DFT results

Task: estimate the HSE12s result for In8 Mg1 (space group I4/mmm).
Answer: calculated band gap Eg 0.00 eV

Q: What does PBEsol give for Al5C3N (space group P63mc)?
A: The minimum optical phonon frequency ω_min at the Γ point (imaginary modes negative) is 80.50 cm^-1, the mean electronic dielectric constant ε∞ is 7.266 and the n∞ (orientational average) is 2.696.